We ran DFT (r2SCAN) on the substitutional-interstitial Mn-H pair (Mn on the Ru site) in hexagonal elemental ruthenium (Ru) (space group P63/mmc, #194) (96-site supercell, 3.55 Å apart, sharing 2 host neighbours, H beside 6 Ru) (remark: the functionals find different magnetic states; this functional magnetizes the host in some of these cells, perhaps spuriously) and found that its Mn site moment, m(Mn) is 3.21 μ_B and its H site moment, m(H) is 0.00 μ_B.